Computed values

When NiLi2P [P6_3/mmc] (element: Ni) is calculated with r²SCAN, the mean screening shift of Ni 2p3/2 is -0.16 eV. When NiCu2Zn [P4/mmm] (element: Ni) is calculated with r²SCAN, the mean screening shift of Ni 2p3/2 is -0.16 eV. When Rh5NiVHf [P4/mmm] (element: Ni) is calculated with r²SCAN, the mean screening shift of Ni 2p3/2 is -0.48 eV. We ran r²SCAN on NiPt2Ge [Fmmm] (element: Ni) and found that its mean screening shift of Ni 2p3/2 is -0.27 eV.